PBEsol+DMFT gives Ni2Pt2CoFe (P-6m2) a largest lasting moment of a d shell in the paramagnet of 2.653 μB and a largest instantaneous moment of a d shell of 2.843 μB.